When ClH₆IO₂ (space group R3m, rhombohedral) (-1% biaxial strain in the (0001) plane) is calculated with optB88-vdW (remark: doubtful: it relaxed to a cell whose proportions differ from the given one's by over 8%), the calculated minimum direct band gap is 4.854 eV.
We ran PET-OMAD-S (machine-learned potential) on C₂GaV₄Zn (space group P6̄m2, hexagonal) and found that its minimum optical phonon frequency ω_min at the Γ point (imaginary modes negative) is 95.38 cm-1.
We ran PET-OMat-S (machine-learned potential) on NiAlSn (space group F-43m) (remark: without LO-TO splitting) and found that its ω_max(Γ) is 226 cm-1.
When Ca₄FeN₂NiPt₂ (space group I4/mmm, tetragonal) (-1.6% biaxial strain in the (001) plane) is calculated with r²SCAN, the a-axis length is 6.901 Å, the unit-cell edge length c is 7.212 Å, the calculated density is 6.701 g/cm³, the average nearest-neighbor distance is 2.304 Å, the shortest N–neighbor distance in the first coordination shell is 1.803 Å and the d_max from N to its first coordination shell is 1.803 Å.
When Ba2AuP (space group Fm-3m) is calculated with MACE-MPA-0 (machine-learned potential), the minimum optical phonon frequency ω_min at the Γ point (imaginary modes negative) is 59.55 cm-1.
When AlAs₄Ga₂In (space group Pmm2, orthorhombic) (+1.6% biaxial strain in the (100) plane) is calculated with SevenNet-0 (machine-learned potential), the cell volume per atom is 25.6 A^3/atom.
We ran r2SCAN+rVV10 on NiPtRuSi₃ (space group R3m, rhombohedral) and found that its cell volume per atom is 14.6 A^3/atom.
We ran r2SCAN+SOC on Mg₅P₄Sr (space group P3̄m1, trigonal) and found that its cell volume per atom is 21.3 A^3/atom.
When HgMoO₄ (space group C2/c, monoclinic) is calculated with r²SCAN, the static dielectric constant κ is 11.6.
We ran HSE06+BSE on O₄SbY (space group P2₁/c, monoclinic) and found that its refractive index at λ = 589 nm from the Bethe–Salpeter equation is 2.013.
When AgCoPtSc (space group Pmmm, orthorhombic) is calculated with PET-OMat-S (machine-learned potential), the cell volume per atom is 15.6 A^3/atom.
We ran HSEsol on AlCuMo (space group Fmmm, orthorhombic) (on the lattice of RuCuAl) and found that its calculated band gap is 0.00 eV.
We ran rVV10 on ordered Zn₀.₂₅Cd₀.₇₅At₂ (space group P3̄m1, trigonal) and found that its bulk elastic modulus is 21 GPa.
We ran DFT-LDA on PtTi₂W (space group Fm3̄m, cubic) (on the lattice of Ti2WCu) (remark: doubtful) and found that its average band velocity magnitude at EF is 3.852 10⁵ m/s.
When BaP₂Ru₂ (space group Fmmm, orthorhombic) is calculated with HSE, the calculated band gap is 0.00 eV.
We ran r²SCAN on AuZr (space group P4/mmm, tetragonal) (on the lattice of TiAu) and found that its resistivity ρ at 300 K is 9.6 μΩ cm.